First-principles data

Q: What does PBE0-D3(BJ)//ωB97X-D3(BJ) give for the gas-phase dissociative ionization e⁻ + AlMe3(PMe3) → AlMe3 + PMe3⁺ + 2 e⁻ (remark: not checked against measurements)?
A: The thermodynamic energy threshold E_thr at 0 K is 8.59 eV.

Task: estimate the r2SCAN result for a metal with a share of the trapped electrons at interstitial H (charge -1; with two electrons trapped on metals) in a-InGaZnO4 (low density, 5.24 g/cc) (remark: such values missed their lab check; a learned potential made the glass; most sites include a lasting rearrangement of the glass; most sites are probably less stable than at charge +1).
Answer: site-averaged magnitude of the ⁷¹Ga NMR quadrupolar coupling C_Q (10 such Ga sites) 22.0 MHz, smallest magnitude of the ⁷¹Ga quadrupole coupling constant C_Q over 10 sites where the metal is Ga 12.1 MHz, max abs(C_Q) of ⁷¹Ga for 10 sites with Ga as that atom 35.0 MHz and SD (1σ) of absolute ⁷¹Ga C_Q values (10 Ga sites) 8.5 MHz

Task: estimate the r2SCAN+rVV10 result for a surface Ir atom (bonded to 9 Ir, and to O of the adsorbate; level with the adsorbate-free surface's top heavy atom) beside reacted SOCl2 (split into OS (on Ir) and 2 × Cl (on Ir)) on uncovered (111) face of iridium (surface coverage 0.98 nm⁻²) (remark: other products may be lower).
Answer: shortest Ir-Ir bond distance 2.66 angstrom, longest Ir–Ir bond length 2.77 angstrom and distance from surface Ir to the bonded O atom of the adsorbate 2.08 angstrom

Q: What does rev-vdW-DF2 give for the reaction CH3C(N)NC(CH2)O* + O* → CH3C(N)NC(CH)O* + OH* on Cu(111) (remark: this method missed its lab check)?
A: The barrier height from the separately adsorbed reactants is 1.16 eV.

Q: What does ωB97X-D3(BJ) give for gaseous InMe2(OtBu)⁻ (doublet, anion of: (tert-butoxo)dimethylindium)?
A: The shortest centre–ligand In–C bond distance is 2.210 angstrom, the longest In–C distance from the central atom to a ligand is 2.228 angstrom, the In–O separation is 2.110 angstrom, the angle between two In–C bonds is 112 °, the smallest C–In–O bond angle is 100 ° and the largest ∠C–In–O is 108 °.

Q: What does HSE06 give for aluminum-site antimony (SbAl) in monoclinic ordered In0.125Al0.875N (Cm, monoclinic) (ordered-alloy cell, site 2a, N coordination number 4, mean interatomic distance to these N atoms 1.91 Å) (remark: a charge may not be stable)?
A: The emission linewidth at 300 K for hole capture by the +1 charge state is 0.70 eV.

Task: estimate the RPBE//rev-vdW-DF2 result for AlBr3 adsorbed on the Al-terminated (110) surface of γ-TiAl (remark: the same calculation in rev-vdW-DF2 missed its lab check).
Answer: E_ad (negative = bound) -1.25 eV and formation energy referenced to solid Al and gas-phase HBr and H2 -4.16 eV

Q: What does harmonic transition-state theory on r2SCAN+rVV10//rev-vdW-DF2 give for the reaction NH3* + O* → NH2* + OH* on Ni-terminated δ-Ni2Si(100) (axes b < a < c) (remark: the same calculation in rev-vdW-DF2 missed its lab check on barriers)?
A: The log10 of the forward rate constant in s⁻¹ at 200 °C, per site at unit coverages is 4.5, the log10 of the forward rate constant in s⁻¹ at 300 °C, per site at unit coverages is 5.7, the log10 of the forward rate constant in s⁻¹ at 400 °C, per site at unit coverages is 6.6 and the base-10 logarithm of the per-site reverse rate constant in s⁻¹ at 300 °C and unit coverages is 6.6.

Task: estimate the transition-state theory on HSE06-D3(BJ)//r2SCAN+rVV10 result for the reaction O-H* + RuO4 → O-RuO3(OH)* at a full inhibitor layer of butanoic acid (bound by nPrCOOH + OH* → C4H7O2* + H2O; 3.4 per nm²) on amorphous SiO2 with 4.1×10¹⁴ OH/cm² (1.45 nm² surface unit cell, gas-phase pressure of 10 Pa) (remark: not checked against measurements; an unconfirmed saddle; one patch of a glass that a learned potential made; the slab has a lower form; with estimated vibrations).
Answer: log10[k(250 °C)/s⁻¹] for the adsorbed precursor state reacting -8.9

Q: What does HISS give for a dangling bond on an N atom bonded to two Si, near Si3N4/polar-Al0.25Ga0.75N interfaces (3.3 Å into the amorphous Si3N4 from interface 1, the metal face, (0001), of Al0.25Ga0.75N against Si3N4) (remark: one site in one model; the defect moves or rebonds away from this site; the same calculation in HSE06 missed its lab check)?
A: The energy of the 0/-1 transition level relative to the valence-band edge of Al0.25Ga0.75N is 1.28 eV.

Q: What does r2SCAN with HSE06 band edges give for oxygen-site silicon (SiO) in bixbyite indium sesquioxide (remark: a further charge may be stable)?
A: The upper limit of the stable charge-state range is 6 e and the lowest stable net charge is 3 e.

Task: estimate the r2SCAN+rVV10 result for the reaction Cl* + H* → HCl(g) (recombinative desorption) at neighbouring atoms of two dimers in one row (Ge-Cl and Ge-H) on otherwise H-covered Si(001)-2×1, with its top two layers of Ge (surface supercell of 2.36 nm²) (remark: the saddle may be that of another motion).
Answer: TS distance between the Cl and H atoms that become bonded 1.29 angstrom, R(Ge-H) in the transition-state geometry, bond broken 4.01 angstrom, R(Ge-Cl) in the transition-state geometry, bond broken 2.83 angstrom and minimum possible magnitude of the imaginary frequency at the saddle point 159 cm-1